stibnite (Sb₂S₃), Re on the Sb site, Wyckoff 4c, CN = 6 (S), d_avg = 2.84 Å
functional: HSE06 hybrid DFT
remark: this charge state isn't settled
dNN(Re–S) at q = -3: 2.34 Å
magnitude of the Re displacement from its lattice site for defect charge -3: 0.12 Å